Simulation summary

With r²SCAN+rVV10, we obtain for the reaction HfCl4 → HfCl3* + Cl* at a full inhibitor layer of CF3C2H4SH (bound by CF3C2H4SH + OH* → C3H4SF3* + H2O; 3.3 per nm²) on amorphous HfO2 with 6.7×10¹⁴ OH/cm² (1.19 nm² cell) (remark: not checked against measurements; one patch of a glass that a learned potential made) a reaction energy (from the separated reactants to the adsorbed products) of -0.67 eV. With transition-state theory on optB88-vdW//r²SCAN+rVV10, we obtain for bis(cyclopentadienyl)dimethylhafnium adsorbed on a full inhibitor layer of 3-hexyne (bound by hexyne → C6H9* + ½ H2; 2.7 per nm²) on Cu (111), bare (1.48 nm² cell) (remark: not checked against measurements; with estimated vibrations) a log10 of the rate constant of molecular desorption in s⁻¹ (150 °C) of 10.3, a log10 of the rate constant of molecular desorption in s⁻¹ (250 °C) of 11.7 and a log10 of the rate constant of molecular desorption in s⁻¹ (350 °C) of 12.7. With optB88-vdW//r²SCAN+rVV10, we obtain for the reaction O-H* + Ru(tmm)(CO)3 → O-Ru(CO)3(tmm·H)* (Ru(tmm)(CO)3 = tricarbonyl(trimethylenemethane)ruthenium) at a full inhibitor layer of bis(dimethylamino)dimethylsilane (bound by SiMe2(NMe2)2 + H* → SiC4H12N* + C2H7N; 2.0 per nm²) on amorphous MoO3, OH coverage 4.1 nm⁻² (native MoOx model) (1.46 nm² cell) (remark: not checked against measurements; one patch of a glass that a learned potential made) a reaction energy (from the separated reactants to the adsorbed products) of -0.30 eV. With transition-state theory on optB88-vdW//r²SCAN+rVV10, we obtain for the reaction [C7H17NO2Si]H* + Hf(NMe2)4 → [C7H17NO2Si]Hf(NMe2)3* + HNMe2 (Hf(NMe2)4 = tetrakis(dimethylamido)hafnium) at a full inhibitor layer of (3-aminopropyl)triethoxysilane (bound by APTES → SiC7H18NO2* + C2H5O*; 1.3 per nm²) on W (110), bare (1.48 nm² cell, gas at 10 Pa) (remark: not checked against measurements; the reference layer relaxed to a lower form; with estimated vibrations) a log10 of the reverse rate constant in s⁻¹ (250 °C) of 7.2, a Arrhenius activation energy of desorption of the gaseous product (250 °C) of 0.77 eV, a log10 of the rate constant of desorption of the gaseous product in s⁻¹ (250 °C) of 10.7 and a log10 of the reaction probability per collision (250 °C) of -9.2.